formula	system	method	remark	result
amorphous HfO2 with 6.7 OH per nm²	reaction [C5H7O2]* + HfCp2Cl2 → Cl* + [C5H7O2]Hf(C5H5)2Cl* (HfCp2Cl2 = dichlorobis(cyclopentadienyl)hafnium) at a full inhibitor layer of acetylacetone (enol) (bound by Hacac + OH* → C5H7O2* + H2O; 3.3 per nm²), 1.19 nm² cell	optB88-vdW//r2SCAN+rVV10	not checked against measurements; one patch of a glass that a learned potential made	reaction energy from the separated reactants to the adsorbed products -0.15 eV
hexagonal ZnO (P63mc) in which In substitutes for 2.08% of the Zn (dopant concentration 8.8×10²⁰ cm⁻³)	periodic array of neutral dopants, at the undoped r2SCAN lattice, no spin-orbit coupling	HSE06 on r2SCAN geometries	not checked against measurements	dopant scattering strength for electrons 1.05 eV from the band edge at scattering vector 0.60 Å⁻¹, as rms matrix element times cell volume 130 eV Å³
gaseous Rh(C4H6)	name: (butadiene)rhodium	PBE0-D3(BJ)//ωB97X-D3(BJ)	not checked against measurements	first vertical ionization energy 6.45 eV; IP_ad 6.19 eV; EA_vert 0.40 eV
surface dissociation step CH3O* + * → HCHO* + H* on N/Ti-terminated TiN(100)	-	optB88-vdW//rev-vdW-DF2	not checked against measurements	reaction energy at infinite separation of the adsorbed species 1.24 eV